Calculated properties

Crystal & Symmetry & System & Method & Remark & Volume difference from the pure host crystal per yttrium atom [Å3] \\
\hline
AlN (aluminum nitride) & P6$_{3}$mc & periodically ordered alloy containing 1 Y_Al per 2 Al lattice sites, wurtzite structure, neutral AlYN2 cell of symmetry P3m1, Y fills whole (0001) planes & r²SCAN & good to about 1 Å³ & 15.5 \\